DFT results

## GeN₄Si₂ in Pm, no. 6
DFT (PBE) results
calculated E_gap: 3.50 eV

## CaH₂O₂, two-dimensional crystal
DFT (PBE) results
calculated E_gap: 3.69 eV

## KMgP in P4/nmm, no. 129
DFT (PBEsol) results
calculated E_gap: 1.76 eV

## GeO₂Sn in P4mm, no. 99
HSE06@PBE results
calculated E_gap: 1.00 eV

## GePt₂ in P6₃/mmc, no. 194
revPBE results
calculated E_gap: 0.00 eV

## Ge₃Ni₄Si in Pm, no. 6, in the Pt₄SiGe₃ lattice
DFT (PBE) results
calculated E_gap: 0.00 eV

## cementite (CFe₃) in Pnma, no. 62, uniaxial strain ∥ [001]: -2%
DFT-LDA results
calculated E_gap: 0.00 eV
measured: unstrained CFe3 (Pnma): band gap = 0 eV (a metal, no gap)

## F₂Ge in P2₁2₁2₁, no. 19, -1.5% equibiaxial strain in (100)
HSE06@PBE results
calculated E_gap: 5.17 eV